Calculated properties

Mg2GeSiO6 (space group Cc) | DFT-r2SCAN | volume: 11.3 Å^3/atom
wurtzite AlN (space group P63mc), -1.6% biaxial strain in the (10-10) plane | DFT-HSE06 | calculated band gap: 5.68 eV; vs lab value: unstrained AlN (adamantine, P63mc): band gap = 6.2 eV (300 K)